Relaxed structures from a DFT study of Mo on W's site next to P on Se's site in WSe2 (P63/mmc); 2H polytype, at the measured lattice

They can include metastable forms, forms that only their symmetry keeps from distorting, and reference structures, such as a clean host or a free molecule. Many lattices were held, and may come from another functional. Learned potentials proposed many of the starting structures, and made any amorphous part.

A supercell with the defect (1 Mo, 1 P, 47 Se and 23 W atoms, charge -1), relaxed in r2SCAN:
72
Lattice="-9.846 5.6846 0 -9.846 -5.6846 0 3.282 0 12.96" pbc="T T T"
Se -8.197 -4.742 1.579
Se -13.121 -1.899 1.579
Se -9.836 -1.897 1.578
Se -6.557 -1.898 1.579
Se -3.275 -1.897 1.579
Se -14.76 0.944 1.578
Se -11.479 0.943 1.579
Se -8.194 0.944 1.58
Se -4.916 0.945 1.578
Se -1.634 0.943 1.578
Se -9.836 3.786 1.579
Se -6.556 3.783 1.578
W -9.836 -3.793 3.245
W -6.553 -3.793 3.245
W -14.761 -0.952 3.246
W -11.477 -0.951 3.245
W -1.631 -0.95 3.245
W -8.194 -0.948 3.248
W -4.913 -0.948 3.247
W -13.118 1.892 3.245
W -9.834 1.89 3.246
W -6.553 1.891 3.25
W -3.274 1.891 3.247
W -8.192 4.733 3.247
Se -8.196 -4.742 4.912
Se -13.12 -1.899 4.913
Se -9.837 -1.898 4.913
Se -6.554 -1.899 4.913
Se -3.274 -1.898 4.913
Se -14.76 0.944 4.912
Se -11.477 0.944 4.913
Se -8.193 0.946 4.92
Se -4.916 0.946 4.92
Se -1.632 0.944 4.912
Se -9.837 3.786 4.912
Se -6.554 3.782 4.92
Se -9.853 -3.787 8.044
Se -6.571 -3.793 8.047
Se -11.485 -0.939 8.048
Se -1.653 -0.941 8.047
Se -13.135 1.901 8.045
Se -14.785 -0.965 8.053
Se -8.197 -0.921 8.055
Se -4.942 -0.92 8.053
Se -9.825 1.9 8.056
P -6.567 1.9 8.148
Se -3.311 1.901 8.053
Se -8.196 4.717 8.055
W -8.212 -4.739 9.711
W -13.126 -1.885 9.715
W -9.846 -1.89 9.712
W -6.574 -1.899 9.713
W -3.293 -1.888 9.711
W -14.777 0.948 9.711
W -11.49 0.958 9.712
Mo -8.179 0.97 9.727
W -4.964 0.975 9.721
W -1.65 0.952 9.711
W -9.86 3.795 9.714
W -6.566 3.751 9.722
Se -9.85 -3.787 11.375
Se -6.571 -3.794 11.376
Se -14.765 -0.944 11.379
Se -11.482 -0.936 11.375
Se -8.205 -0.949 11.377
Se -4.936 -0.945 11.376
Se -1.653 -0.939 11.378
Se -13.134 1.901 11.375
Se -9.852 1.907 11.378
Se -6.568 1.899 11.425
Se -3.285 1.907 11.377
Se -8.215 4.736 11.376

A supercell with the defect (1 Mo, 1 P, 47 Se and 23 W atoms, charge -1), relaxed in HSE06:
72
Lattice="-9.846 5.6846 0 -9.846 -5.6846 0 3.282 0 12.96" pbc="T T T"
Se -8.195 -4.741 1.592
Se -13.119 -1.899 1.592
Se -9.834 -1.897 1.591
Se -6.555 -1.898 1.592
Se -3.273 -1.898 1.592
Se -14.758 0.943 1.591
Se -11.477 0.943 1.592
Se -8.193 0.944 1.592
Se -4.914 0.945 1.591
Se -1.633 0.943 1.592
Se -9.834 3.786 1.592
Se -6.555 3.784 1.591
W -9.834 -3.792 3.245
W -6.552 -3.793 3.245
W -14.76 -0.952 3.246
W -11.475 -0.951 3.245
W -1.63 -0.95 3.245
W -8.193 -0.948 3.247
W -4.912 -0.947 3.247
W -13.117 1.892 3.246
W -9.833 1.891 3.246
W -6.552 1.892 3.249
W -3.273 1.891 3.247
W -8.191 4.733 3.247
Se -8.194 -4.741 4.899
Se -13.119 -1.898 4.9
Se -9.835 -1.897 4.9
Se -6.553 -1.898 4.9
Se -3.272 -1.897 4.9
Se -14.759 0.944 4.899
Se -11.476 0.944 4.9
Se -8.192 0.946 4.907
Se -4.916 0.947 4.907
Se -1.631 0.944 4.899
Se -9.835 3.787 4.899
Se -6.553 3.783 4.906
Se -9.853 -3.787 8.058
Se -6.572 -3.792 8.06
Se -14.787 -0.965 8.066
Se -11.486 -0.939 8.062
Se -8.198 -0.919 8.068
Se -4.944 -0.92 8.066
Se -1.653 -0.942 8.06
Se -13.135 1.9 8.058
Se -9.825 1.899 8.069
Se -3.314 1.901 8.066
Se -8.197 4.716 8.067
P -6.57 1.899 8.155
W -8.213 -4.739 9.711
W -13.128 -1.886 9.715
W -9.847 -1.889 9.712
W -6.575 -1.897 9.714
W -3.294 -1.888 9.711
W -14.778 0.948 9.712
W -11.49 0.957 9.712
Mo -8.183 0.968 9.728
W -4.964 0.973 9.722
W -1.652 0.951 9.711
W -9.86 3.793 9.713
W -6.568 3.752 9.723
Se -9.852 -3.787 11.361
Se -6.573 -3.794 11.364
Se -14.767 -0.945 11.367
Se -11.484 -0.937 11.363
Se -8.206 -0.948 11.365
Se -4.937 -0.946 11.364
Se -1.654 -0.941 11.364
Se -13.135 1.9 11.361
Se -9.853 1.906 11.365
Se -6.571 1.898 11.409
Se -3.286 1.907 11.365
Se -8.217 4.735 11.364

A supercell with the defect (1 Mo, 1 P, 47 Se and 23 W atoms, charge -1), relaxed in PBEsol:
72
Lattice="-9.846 5.6846 0 -9.846 -5.6846 0 3.282 0 12.96" pbc="T T T"
Se -8.193 -4.743 1.578
Se -13.117 -1.9 1.578
Se -9.832 -1.899 1.577
Se -6.554 -1.899 1.579
Se -3.272 -1.899 1.577
Se -14.757 0.942 1.577
Se -11.476 0.942 1.577
Se -8.192 0.943 1.578
Se -4.913 0.944 1.576
Se -1.631 0.942 1.577
Se -9.832 3.785 1.578
Se -6.554 3.782 1.577
W -9.833 -3.794 3.248
W -6.55 -3.794 3.248
W -14.758 -0.953 3.249
W -11.473 -0.952 3.248
W -1.628 -0.952 3.247
W -4.91 -0.948 3.249
W -13.115 1.891 3.248
W -9.831 1.889 3.249
W -3.271 1.89 3.249
W -8.189 4.731 3.25
W -8.192 -0.949 3.25
W -6.551 1.89 3.252
Se -8.192 -4.742 4.919
Se -13.117 -1.9 4.919
Se -9.834 -1.899 4.92
Se -6.552 -1.899 4.919
Se -3.271 -1.899 4.919
Se -14.757 0.942 4.919
Se -11.474 0.942 4.919
Se -8.19 0.945 4.927
Se -4.915 0.946 4.926
Se -1.63 0.942 4.918
Se -9.834 3.785 4.919
Se -6.551 3.78 4.927
Se -9.856 -3.785 8.039
Se -6.574 -3.791 8.041
Se -14.789 -0.965 8.047
Se -11.489 -0.937 8.042
Se -4.946 -0.917 8.048
Se -1.655 -0.941 8.041
Se -13.137 1.901 8.039
Se -3.317 1.903 8.048
Se -8.198 4.718 8.049
Se -8.199 -0.916 8.05
Se -9.825 1.9 8.051
P -6.573 1.899 8.137
W -8.216 -4.738 9.709
W -13.129 -1.884 9.713
W -9.849 -1.888 9.709
W -6.577 -1.897 9.711
W -3.296 -1.888 9.709
W -14.779 0.949 9.709
W -11.492 0.959 9.71
Mo -8.184 0.97 9.725
W -4.967 0.974 9.72
W -1.654 0.953 9.709
W -9.862 3.795 9.711
W -6.57 3.753 9.72
Se -9.853 -3.785 11.375
Se -6.574 -3.793 11.377
Se -14.769 -0.943 11.379
Se -11.485 -0.935 11.377
Se -8.208 -0.945 11.378
Se -4.937 -0.944 11.378
Se -1.655 -0.939 11.378
Se -13.136 1.902 11.375
Se -9.852 1.906 11.378
Se -6.573 1.899 11.424
Se -3.288 1.908 11.379
Se -8.217 4.738 11.377

A supercell with the defect (1 Mo, 1 P, 47 Se and 23 W atoms, charge -1), relaxed in RPBE:
72
Lattice="-9.846 5.6846 0 -9.846 -5.6846 0 3.282 0 12.96" pbc="T T T"
Se -8.198 -4.738 1.555
Se -13.121 -1.894 1.555
Se -9.837 -1.894 1.555
Se -6.557 -1.894 1.556
Se -3.276 -1.893 1.555
Se -14.761 0.946 1.554
Se -11.479 0.947 1.556
Se -8.196 0.949 1.556
Se -4.917 0.948 1.554
Se -1.634 0.948 1.555
Se -9.837 3.79 1.556
Se -6.557 3.788 1.555
W -9.836 -3.788 3.246
W -6.554 -3.79 3.245
W -14.761 -0.948 3.247
W -11.477 -0.948 3.246
W -8.195 -0.943 3.248
W -4.913 -0.943 3.247
W -1.632 -0.947 3.245
W -13.118 1.896 3.246
W -9.833 1.895 3.247
W -6.554 1.895 3.25
W -3.275 1.895 3.246
W -8.192 4.737 3.248
Se -8.196 -4.737 4.937
Se -13.12 -1.895 4.937
Se -9.837 -1.892 4.937
Se -6.555 -1.895 4.936
Se -3.274 -1.893 4.937
Se -14.761 0.948 4.937
Se -11.477 0.947 4.936
Se -1.633 0.948 4.935
Se -8.192 0.951 4.946
Se -4.918 0.951 4.944
Se -9.837 3.791 4.937
Se -6.555 3.784 4.945
Se -9.851 -3.79 8.021
Se -6.571 -3.796 8.024
Se -14.787 -0.97 8.028
Se -11.485 -0.943 8.024
Se -8.195 -0.92 8.031
Se -4.942 -0.923 8.03
Se -1.652 -0.946 8.024
Se -13.133 1.896 8.02
Se -9.821 1.894 8.033
Se -3.312 1.896 8.028
Se -8.196 4.713 8.031
P -6.569 1.894 8.124
W -8.213 -4.743 9.712
W -13.127 -1.89 9.714
W -9.845 -1.893 9.711
W -6.574 -1.901 9.713
W -3.293 -1.893 9.711
W -14.776 0.944 9.71
W -1.65 0.948 9.711
W -11.489 0.953 9.711
Mo -8.18 0.964 9.726
W -4.963 0.97 9.721
W -6.567 3.748 9.721
W -9.859 3.79 9.713
Se -9.849 -3.79 11.398
Se -6.57 -3.796 11.4
Se -14.766 -0.948 11.401
Se -11.483 -0.941 11.398
Se -8.205 -0.95 11.4
Se -4.934 -0.948 11.401
Se -1.651 -0.945 11.401
Se -13.133 1.896 11.398
Se -9.849 1.899 11.4
Se -6.57 1.894 11.446
Se -3.284 1.902 11.401
Se -8.213 4.731 11.4
